DFT results

## dissociative step H₂* → 2 H* on the Ir(211) slab precovered to 2.2 hfac nm⁻², 1.82 nm² cell, hfac: hexafluoroacetylacetonate
harmonic transition-state theory on rev-vdW-DF2 results
remark: this method missed its lab check on clean surfaces' barriers; the saddle is mainly another motion than the bond's breaking
300 °C reverse rate constant per site at unit coverages, log10(k/s⁻¹): 6.2

## CH₃CH₂OH(a) → CH₃CHOH(a) + H(a) on Ru(0001) precovered with 1.3 2,4-dimethylpentadienyl/nm², 1.59 nm² cell, dmpd: 2,4-dimethylpentadienyl
harmonic transition-state theory on RPBE//rev-vdW-DF2 results
300 °C reverse rate constant per site at unit coverages, log10(k/s⁻¹): 7.0

## the reaction cyclo[C(CH2CH3)(SiI2)CHCHCHCH]* → (EtCp)* + SiI2* on Co/Si-terminated CoSi2(110)
harmonic transition-state theory on RPBE//rev-vdW-DF2 results
remark: an adsorbate has partly split
300 °C reverse rate constant per site at unit coverages, log10(k/s⁻¹): 6.5

## surface reaction CHC(ads) → C2(ads) + H(ads) on RhAl(110) (Al/Rh termination, Al precoverage 15.8 nm⁻²), simulation cell of 1.01 nm² in the surface plane
harmonic transition-state theory on r2SCAN+rVV10//rev-vdW-DF2 results
remark: the same calculation in rev-vdW-DF2 missed its lab check on clean surfaces' barriers; the surface itself rearranges
300 °C reverse rate constant per site at unit coverages, log10(k/s⁻¹): 7.7

## SiH₄* + F* → SiH₃* + HF* on Si-terminated tetragonal WSi₂(112) at a precoverage of 16.9 F/nm², simulation cell of 1.24 nm² in the surface plane
harmonic transition-state theory on RPBE//rev-vdW-DF2 results
remark: the surface itself rearranges; the layer rearranges into a higher form than its reference, and a lower one may exist; the layer has a lower arrangement that the search missed; may include a further rebuilding of the surface
300 °C reverse rate constant per site at unit coverages, log10(k/s⁻¹): -5.9

## splitting of surface-bound SiH₃Cl into surface-bound SiH₂Cl and H on the Co/Si-terminated (100) face of CoSi already carrying 3.4 CO adsorbates per square nanometer, simulation cell of 1.17 nm² in the surface plane
harmonic transition-state theory on RPBE//rev-vdW-DF2 results
300 °C reverse rate constant per site at unit coverages, log10(k/s⁻¹): 10.4
log10 of the probability of reaction per impinging gas molecule at 300 °C, provided the layer does not block it: -0.1

## Al(CH₃)₂ClF + RuF₄ → Ru(CH₃)F₄ + Al(CH₃)ClF reaction with all species adsorbed on Al/Ru-terminated RuAl(110)
harmonic transition-state theory on RPBE//rev-vdW-DF2 results
remark: only an estimate, as no saddle converged; further bonds break past the saddle
300 °C reverse rate constant per site at unit coverages, log10(k/s⁻¹): 2.1

## the reaction Si3H8* → SiH3SiH2SiH2* + H* on Sc/Si-terminated ScSi(010) (axes c < a < b)
harmonic transition-state theory on optB88-vdW//rev-vdW-DF2 results
remark: the same calculation in rev-vdW-DF2 missed its lab check on barriers; an adsorbate has partly split; it probably has a faster way to split
300 °C reverse rate constant per site at unit coverages, log10(k/s⁻¹): 8.9

## reaction Ni(cyclo[CCHCHCHCH])(Cp)* → Ni(Cp)* + cyclo[CCHCHCHCH]* on Ni/Si-terminated NiSi(010) (axes b < a < c)
harmonic transition-state theory on optB88-vdW//rev-vdW-DF2 results
remark: the same calculation in rev-vdW-DF2 missed its lab check on barriers; the surface itself rearranges; the barrier may be far too high, as the path may not begin at the reactant's lowest pose
300 °C reverse rate constant per site at unit coverages, log10(k/s⁻¹): 4.4

## reaction SiFCH₃* → CH₃* + SiF* on Si/Ti-terminated C54-TiSi₂(131) (axes a < b < c)
harmonic transition-state theory on rev-vdW-DF2 results
remark: this method missed its lab check on barriers; a reactant or product has no intact minimum
300 °C reverse rate constant per site at unit coverages, log10(k/s⁻¹): 9.0

## reaction Hf(CH3)2Cp2* + H* → Hf(CH3)Cp2* + CH4* on Hf/N-terminated HfN(100)
harmonic transition-state theory on rev-vdW-DF2 results
remark: this method missed its lab check on barriers; further bonds break past the saddle
300 °C reverse rate constant per site at unit coverages, log10(k/s⁻¹): -7.5

## the reaction CH3CH2I* → CH2CH2I* + H* on Rh(111) precovered with 9.9 CO per nm², 1.01 nm² cell
harmonic transition-state theory on RPBE//rev-vdW-DF2 results
300 °C reverse rate constant per site at unit coverages, log10(k/s⁻¹): 9.4
log10 of the probability of reaction per impinging gas molecule at 300 °C, provided the layer does not block it: -28.6

## elementary step BH₃* → BH₂* + H* on F-covered Mo(321) with 10.8 preadsorbed F atoms per nm², simulation cell of 1.11 nm² in the surface plane
harmonic transition-state theory on rev-vdW-DF2 results
remark: this method missed its lab check on clean surfaces' barriers
300 °C reverse rate constant per site at unit coverages, log10(k/s⁻¹): 10.8

## splitting of surface-bound SiH₃CH₃ into adsorbed SiH₂CH₃ and one hydrogen adatom on the silicon-terminated (101̄2) face of TaSi₂ precovered with 7.9 bromine atoms per square nanometer, simulation cell of 1.53 nm² in the surface plane
harmonic transition-state theory on rev-vdW-DF2 results
remark: this method missed its lab check on clean surfaces' barriers; the surface itself rearranges; the layer rearranges into a higher form than its reference, and a lower one may exist; the layer has a lower arrangement that the search missed; may include a further rebuilding of the surface; only an estimate, as no saddle converged
300 °C reverse rate constant per site at unit coverages, log10(k/s⁻¹): 5.7

## the reaction Zn(C2H5)2Br* → Zn(C2H5)2* + Br* on W(110)
harmonic transition-state theory on optB88-vdW//rev-vdW-DF2 results
remark: the same calculation in rev-vdW-DF2 missed its lab check on barriers; only an estimate, as no saddle converged; a reactant or product has no intact minimum
300 °C reverse rate constant per site at unit coverages, log10(k/s⁻¹): -7.2

## the reaction Al(N(CH3)2)(EtCp)* → Al(N(CH3)2)* + (EtCp)* on Al-terminated NiAl(100)
harmonic transition-state theory on RPBE//rev-vdW-DF2 results
remark: the barrier may be far too high, as the top wasn't joined to the reactant; no saddle, as the path falls straight to the products
300 °C reverse rate constant per site at unit coverages, log10(k/s⁻¹): 3.0